Simulation summary

Calculations on V2WO8 (space group Cm) with DFT-r2SCAN yield a net spin moment of 0.00 μ_B/atom.

With DFT-HSE06, we obtain for Zr3SiO8 (space group I-42m) a net spin moment of 0.00 μ_B/atom.

With DFT-r2SCAN, we obtain for NaHf4N5 (space group Immm, #71) a net spin moment of 0.00 μ_B/atom.

With r2SCAN+rVV10, we obtain for Bi2TeS2 (space group Pnma, #62) a net spin moment of 0.00 μ_B/atom.

Calculations on Mg7MoO4(O2)6 (space group P1, #1) with DFT-r2SCAN (remark: the magnetic order is undecided) yield a net spin moment of 0.08 μ_B/atom.

Calculations on Zn3P2S8 (space group P-4n2, #118) with r2SCAN+rVV10 yield a net spin moment of 0.00 μ_B/atom.

Calculations on BaPd2Sb2 (space group P4/nmm, #129) with DFT-r2SCAN yield a net spin moment of 0.00 μ_B/atom.

Calculations on trigonal kalsilite (KAlSiO4) with r2SCAN+rVV10 yield a net spin moment of 0.00 μ_B/atom.

Calculations on L21 Co2TiAl with DFT-r2SCAN yield a net spin moment of 0.00 μ_B/atom. Measurements on Co2TiAl (Fm-3m) find a saturation moment per atom of 0.185 μB (L2_1 Heusler).

With PBE0, we obtain for Lu7Y8RuO16(O2)8 (space group Cm, #8) (remark: the magnetic order is undecided) a net spin moment of 0.10 μ_B/atom.

Calculations on pyrochlore In2Ge2O7 with DFT-HSE06 yield a net spin moment of 0.00 μ_B/atom.

With r2SCAN+rVV10, we obtain for SrMo3Te3 (space group P63/m, #176) a net spin moment of 0.00 μ_B/atom.